Simulation summary

- BeGa2SnP4 [I-4]: DFT (r2SCAN) in-plane strain for the best match to the Si(001) substrate without symmetry breaking 0.1 %, smallest commensurate supercell area on Si(001) with at most 2% strain 30 Å², misfit strain for the best simple symmetry-preserving match to Si(001) 0.1 %, misfit strain for the best simple lattice match to Si(001) 0.1 %
- Ca₃ZnZr₂Ti₂O₁₂ [P4₂/n, no. 86]: DFT (r2SCAN) in-plane strain for the best match to the Si(001) substrate without symmetry breaking 0.7 %, smallest commensurate supercell area on Si(001) with at most 2% strain 59 Å², misfit strain for the best simple symmetry-preserving match to Si(001) 0.7 %, misfit strain for the best simple lattice match to Si(001) 0.7 %